First-principles data

Formula & Symmetry & Functional & Remark & Fractional change in magnetic moment per fractional change in volume & Bulk modulus of elasticity [GPa] \\
\hline
V$_{2}$Fe$_{3}$Si & P6$_{3}$/mmc & r2SCAN meta-GGA & - & 2.97 & 155 \\
La$_{4}$AlSi & R3m & r2SCAN meta-GGA & - & 16.5 & 40.6 \\
MnNi$_{6}$Ge & P4/mmm & r2SCAN meta-GGA & - & 0.83 & 196 \\
L12 NiPt$_{3}$ & - & r2SCAN meta-GGA & - & 0.92 & 253 \\
Zr$_{4}$FePt & P4/mcc & r2SCAN meta-GGA & - & 2.47 & 116 \\
FeNiCu$_{2}$ & P4mm & r2SCAN meta-GGA & - & 0.51 & 174 \\
EuAuGe & Imm2 & r2SCAN meta-GGA & - & 0.00 & 69.9 \\
Ni$_{5}$Au & Cmmm & r2SCAN meta-GGA & - & 0.82 & 202 \\
Mn$_{2}$FeGa & Fm$\bar{3}$m & r2SCAN meta-GGA & - & 0.84 & 108 \\
Nb$_{2}$FeSi$_{2}$ & Immm & r2SCAN meta-GGA & - & 2.13 & 199 \\
SrLaCu$_{2}$ & R3m & r2SCAN+rVV10 & - & -2.09 & 27.8 \\
FePd$_{6}$Sb & P4/mmm & r2SCAN meta-GGA & - & 0.18 & 173 \\
Tm2In & P63/mmc & r2SCAN meta-GGA & 4f moments left out & -0.56 & 61.5 \\
Ca$_{2}$RhIrZn & Imm2 & r2SCAN meta-GGA & - & 5.31 & 81.2 \\
BaSc(PO$_{4}$)$_{2}$ & P$\bar{3}$m1 & r2SCAN meta-GGA & - & 0.15 & 68.8 \\
C$_{8}$H$_{4}$Cl$_{2}$CuN$_{2}$S$_{4}$ & C2/m & r2SCAN+rVV10 & - & 0.11 & 16.7 \\
YbAgSi & P-62m & r2SCAN meta-GGA & - & -0.69 & 80.5 \\
ScCo$_{4}$Sn$_{6}$ & I$\bar{4}$2m & r2SCAN meta-GGA & - & 2.11 & 114 \\
Sr$_{3}$Rh$_{7}$Cu$_{2}$ & R$\bar{3}$m & r2SCAN meta-GGA & - & 3.78 & 125 \\
AlV$_{2}$O$_{4}$ & I4$_{1}$/amd & r2SCAN+U & - & 0.28 & 215 \\
LaY$_{2}$ & P$\bar{3}$m1 & r2SCAN meta-GGA & - & 1.81 & 32.7 \\
Sr$_{2}$Rh$_{4}$SnSb$_{3}$ & P$\bar{4}$m2 & r2SCAN meta-GGA & - & 5.11 & 101 \\
Sr$_{4}$PdGa & C2/c & r2SCAN meta-GGA & - & -0.67 & 22.1 \\
Ta$_{5}$Mn$_{4}$Ni & P4/mmm & r2SCAN meta-GGA & - & 2.33 & 245 \\
Y$_{6}$MgIn & P4/mmm & r2SCAN meta-GGA & - & 1.10 & 43.5 \\
La$_{3}$YNi$_{2}$ & C2/m & r2SCAN meta-GGA & - & 2.69 & 33.4 \\
Ni$_{5}$GaTe$_{2}$ & I4/mmm & r2SCAN+rVV10 & - & 3.48 & 45.3 \\
NbMn$_{4}$P$_{2}$ & P4$_{2}$/mnm & r2SCAN meta-GGA & - & 2.47 & 152 \\
La$_{2}$Rh$_{3}$IrAs$_{4}$ & P$\bar{4}$m2 & r2SCAN meta-GGA & - & 9.60 & 143 \\
Mg$_{7}$Ti & Fm$\bar{3}$m & r2SCAN meta-GGA & - & 0.38 & 44.2 \\
Fe5Si & Cmmm & r2SCAN meta-GGA & - & 0.83 & 160 \\
NiMn5(PO4)6 & R3 & r2SCAN+U & - & 0.35 & 101 \\